PET-OMat-S (machine-learned potential) run on orthorhombic Ir₂NiCuAl₄ intermetallic [No. 38] finished: wavenumber of the lowest-lying optical phonon at the Brillouin zone centre (negative if imaginary) = 86.47 cm-1
MACE-MPA-0 (machine-learned potential) run on tetragonal Ag₈Ga intermetallic [No. 139] finished: wavenumber of the lowest-lying optical phonon at the Brillouin zone centre (negative if imaginary) = 72.97 cm-1
N12 run on tetragonal sodium scandium hydride Na₂ScH₅ [No. 123] finished: wavenumber of the lowest-lying optical phonon at the Brillouin zone centre (negative if imaginary) = -452.4 cm-1, average high-frequency dielectric constant = 3.310, long-wavelength refractive index n∞ averaged over polarisation directions = 1.819
PET-MAD-S 1.6 (machine-learned potential) run on rhombohedral Al₃As₂B₂Sb₃ [No. 160] finished: wavenumber of the lowest-lying optical phonon at the Brillouin zone centre (negative if imaginary) = 42.02 cm-1
MACE-MPA-0 (machine-learned potential) run on tetragonal Pd₂AuIn intermetallic [No. 123] finished: wavenumber of the lowest-lying optical phonon at the Brillouin zone centre (negative if imaginary) = 84.33 cm-1
MACE-MPA-0 (machine-learned potential) run on tetragonal MoPt₇ intermetallic [No. 139] finished: wavenumber of the lowest-lying optical phonon at the Brillouin zone centre (negative if imaginary) = 74.04 cm-1
MACE-MPA-0 (machine-learned potential) run on cubic GeO₃Ti finished: wavenumber of the lowest-lying optical phonon at the Brillouin zone centre (negative if imaginary) = -269.7 cm-1
PET-OMat-S (machine-learned potential) run on D022 Al₃Ta finished: wavenumber of the lowest-lying optical phonon at the Brillouin zone centre (negative if imaginary) = 164.8 cm-1
SevenNet-l3i5 (machine-learned potential) run on CoIrSi [P63/mmc] finished: wavenumber of the lowest-lying optical phonon at the Brillouin zone centre (negative if imaginary) = -86.66 cm-1
HSE06+D3 run on orthorhombic CH₃Br [No. 36] finished: wavenumber of the lowest-lying optical phonon at the Brillouin zone centre (negative if imaginary) = 39.06 cm-1
PET-OMAD-S (machine-learned potential) run on ZrSc2Pt3Cd3 [Amm2] finished: wavenumber of the lowest-lying optical phonon at the Brillouin zone centre (negative if imaginary) = 64.31 cm-1
DFT-HSE06 run on cubic potassium vanadium nitride KVN₂ [No. 227] finished: wavenumber of the lowest-lying optical phonon at the Brillouin zone centre (negative if imaginary) = -133.4 cm-1
PET-MAD-S 1.6 (machine-learned potential) run on tetragonal MgZrCd intermetallic [No. 129] (remark: doubtful: it relaxed to a cell whose proportions differ from the given one's by over 8%) finished: wavenumber of the lowest-lying optical phonon at the Brillouin zone centre (negative if imaginary) = 69.51 cm-1
PET-MAD-S 1.6+D3(BJ) (machine-learned potential) run on KNaBeGeBr6 [R3] finished: wavenumber of the lowest-lying optical phonon at the Brillouin zone centre (negative if imaginary) = 29.74 cm-1
SevenNet-0 (machine-learned potential) run on vanadium sulfide VS₂, 2D sheet finished: wavenumber of the lowest-lying optical phonon at the Brillouin zone centre (negative if imaginary) = 94.80 cm-1
PET-OMat-S (machine-learned potential) run on rhombohedral CuNSTi [No. 166] finished: wavenumber of the lowest-lying optical phonon at the Brillouin zone centre (negative if imaginary) = 82.06 cm-1
GFN1-xTB (tight binding) run on cubic WPd₁₂ intermetallic [No. 204] finished: wavenumber of the lowest-lying optical phonon at the Brillouin zone centre (negative if imaginary) = 74.59 cm-1
DFT (LDA) run on cubic plutonium cobalt carbide PuCo₃C [No. 221] finished: wavenumber of the lowest-lying optical phonon at the Brillouin zone centre (negative if imaginary) = -41.91 cm-1
MACE-MPA-0 (machine-learned potential) run on hexagonal Ti₂PtAl₃ intermetallic [No. 194] finished: wavenumber of the lowest-lying optical phonon at the Brillouin zone centre (negative if imaginary) = 60.19 cm-1
DFT-PBEsol run on Mg2MnSe3 [Imm2] finished: wavenumber of the lowest-lying optical phonon at the Brillouin zone centre (negative if imaginary) = 59.32 cm-1
SevenNet-0 (machine-learned potential) run on TiRuAs2O8 [Amm2] finished: wavenumber of the lowest-lying optical phonon at the Brillouin zone centre (negative if imaginary) = -199.1 cm-1
SevenNet-l3i5 (machine-learned potential) run on orthorhombic Mn₅Co₆Cd intermetallic [No. 65] finished: wavenumber of the lowest-lying optical phonon at the Brillouin zone centre (negative if imaginary) = 27.80 cm-1
DFT-PBEsol run on tetragonal niobium titanium phosphide NbTi₃P₂ [No. 107] finished: wavenumber of the lowest-lying optical phonon at the Brillouin zone centre (negative if imaginary) = 145.4 cm-1
DFT-PBEsol run on hexagonal FLaSe [No. 194], biaxial ε∥ = -1%, (0001) plane finished: wavenumber of the lowest-lying optical phonon at the Brillouin zone centre (negative if imaginary) = 81.99 cm-1, average high-frequency dielectric constant = 6.597, long-wavelength refractive index n∞ averaged over polarisation directions = 2.568